PET-OMat-S (machine-learned potential) gives Ti7HfSi7Ge (Pm) ((001) plane strained biaxially by +1.5%) an energy relative to the unstrained cell of 6.231 meV/atom and a mean in-plane stress, positive in tension of 4.215 GPa.

PBE predicts that NiCo2Fe3 (Cmmm) (+2% biaxial strain parallel to (001), zero out-of-plane strain) (remark: doubtful) has an energy relative to the unstrained cell of 9.822 meV/atom.

MACE-MPA-0+D3(BJ) (machine-learned potential) gives TiZrPbCaO6 (Pm) ((010) plane strained biaxially by +2%) an energy relative to the unstrained cell of 4.124 meV/atom and a mean in-plane stress, positive in tension of 2.280 GPa.

LDA gives Cd4Se3S (Pm-3m) (+2% biaxial strain parallel to (001), zero out-of-plane strain) an energy relative to the unstrained cell of 9.255 meV/atom and a mean in-plane stress, positive in tension of 3.256 GPa.